| Crystal | System | Functional | Remark | log10 uptake rate ratio (H-terminated Si/SiO₂) at 150 °C | log10 uptake rate ratio (H-terminated Si/SiO₂) at 250 °C |
|---|---|---|---|---|---|
| Si(100)-(2×1) surface with two H per dimer (one on each atom) versus an amorphous SiO₂ surface with 4.1 OH sites per nm² | initial uptake of tricarbonyl(trimethylenemethane)ruthenium after the inhibitor acetic acid (100 Pa; a full layer wherever it stays), precursor partial pressure 10 Pa | transition-state theory on ωB97M-V//r2SCAN+rVV10 (no better than guessing on published processes) | r2SCAN+rVV10 missed its lab check on sticking probabilities; first steps on ideal surfaces, not a film's selectivity; one patch of a glass that a learned potential made; the reference surface relaxed to a lower form; the slab has a lower form; this approach missed its lab check on selectivity; uptake on H-terminated Si is rough; uptake on SiO2 may be too high | 1.3 | 1.5 |